AlAsS2 in P2/c by WC -> N(E) within ~0.2 eV of E_F 0.160 states/eV per atom
Hf2MnCo3 in R-3m, -0.5% biaxial strain in the (0001) plane by PBEsol -> N(E) within ~0.2 eV of E_F 1.143 states/eV per atom, spin polarization near E_F 7.38 %, maximum local spin moment 1.812 μ_B, μ_orb of the most magnetic element -0.001 μ_B, strain energy per atom 0.726 meV atom⁻¹, mean in-plane stress σ_∥ (positive = tensile) -1.729 GPa
Ag3Cu5 in Cm by HSE06 -> N(E) within ~0.2 eV of E_F 0.228 states/eV per atom
Co2Au6Ni in Fmmm by PBEsol -> N(E) within ~0.2 eV of E_F 1.171 states/eV per atom, spin polarization near E_F -71.38 %, maximum local spin moment 1.813 μ_B
Lu2RuIr in Fm-3m by TASK -> N(E) within ~0.2 eV of E_F 0.378 states/eV per atom, average Fermi velocity 9.326 10⁵ m/s
FeMnPtAu5 in Pmm2 by LDA -> N(E) within ~0.2 eV of E_F 0.718 states/eV per atom, spin polarization near E_F -52.31 %, maximum local spin moment 3.820 μ_B
Lu3TlC in Pm-3m by rSCAN -> N(E) within ~0.2 eV of E_F 0.080 states/eV per atom
Ti3Mo4 in I4/mmm, pressure: 2.5 GPa by HSE06 -> N(E) within ~0.2 eV of E_F 0.738 states/eV per atom
AgBi in Pmma, at the lattice parameters of CuBi by rev-vdW-DF2 -> N(E) within ~0.2 eV of E_F 0.357 states/eV per atom
TaNbMn2Cr2 in Imm2 by r²SCAN (remark: doubtful) -> N(E) within ~0.2 eV of E_F 0.897 states/eV per atom, spin polarization near E_F 33.53 %, maximum local spin moment 2.253 μ_B
LaCo2As2 in I4/mmm by r²SCAN -> N(E) within ~0.2 eV of E_F 0.508 states/eV per atom, spin polarization near E_F -2.08 %, maximum local spin moment 1.023 μ_B, μ_orb of the most magnetic element 0.036 μ_B
Y2PdMn3Ga4 in P-4m2 by AM05 -> N(E) within ~0.2 eV of E_F 0.744 states/eV per atom, spin polarization near E_F -15.36 %, maximum local spin moment 3.555 μ_B